Simulation summary

With r²SCAN+rVV10 with HSE06 band edges, we obtain for an Al(110) [Fm-3m] contact on Mg3BN3(10-10) [P63/mmc] (remark: this method failed a lab check: a barrier's change between two metals on one substrate) an electron barrier of 0.801 eV and a hole barrier of 1.78 eV. With r²SCAN, we obtain for InAs(110) covered by V3Si an interface energy of 0.881 J/m². Calculations on GaN(110) [F-43m] with a Na2S(110) [Fm-3m] overlayer with r²SCAN+rVV10 with HSE06 band edges yield a valence offset (film less substrate) of -0.696 eV and a conduction offset (film less substrate) of -0.114 eV. Calculations on Al2O3(100) [C2/m] with a Ba3V2O8(01-15) [R-3m] overlayer with r²SCAN+rVV10 with HSE06 band edges yield a valence offset (film less substrate) of -0.744 eV and a conduction offset (film less substrate) of -2.04 eV. With r²SCAN+rVV10, we obtain for ZrO2(100) [Pca21] with a CdO(100) [Fm-3m] overlayer a work of separation of 1.31 J/m², a shortest distance across of 2.10 Å and an interface dipole of -1.89 eV. With r²SCAN, we obtain for Al3Ca in contact with a-HfSiO4 (remark: a learned potential made the glass) a work function of the parted electrode of 2.81 eV and a unrelaxed work of separation of 1.55 J/m². With r²SCAN+rVV10, we obtain for Pd5B2(201) [C2/c] with a WC(10-11) [P-6m2] overlayer, fit 4 a work of separation of 3.78 J/m², a shortest distance across of 2.16 Å and a contact potential of -0.684 eV. With r²SCAN+rVV10, we obtain for ZrS3(001) [P21/m] with a BaF2(110) [Fm-3m] overlayer a work of separation of 0.263 J/m², a shortest distance across of 3.20 Å and an interface dipole of -0.0589 eV. With r²SCAN+rVV10, we obtain for HfZrO4(110) [P-1] [baddeleyite (110)] with a PbO(100) [Pbcm] overlayer a work of separation of 0.665 J/m², a shortest distance across of 2.05 Å and an interface dipole of -0.935 eV. Calculations on BiSe2(10-1) [C2/m] with a CaBr2(100) [Pnnm] overlayer with r²SCAN+rVV10 yield a work of separation of 0.529 J/m², a shortest distance across of 2.90 Å and an interface dipole of 1.25 eV. With r²SCAN+rVV10 with HSE06 band edges, we obtain for Fm-3m Au(110) on Fm-3m HfO2(110) (remark: this method failed a lab check: a barrier's change between two metals on one substrate) an electron barrier of 2.78 eV and a hole barrier of 2.65 eV. When Au on HfO2 is measured, the Schottky barrier for electrons is 3.7 eV (ALD film on (100) Si, internal photoemission). Calculations on the CdSe/CdS interface on ZnTe(001) with HSE06 + spin-orbit coupling yield an electron barrier from the first layer into the second of 0.146 eV, a hole barrier from the first layer into the second of 0.386 eV, a computed first layer's gap of 1.38 eV and a computed second layer's gap of 1.91 eV.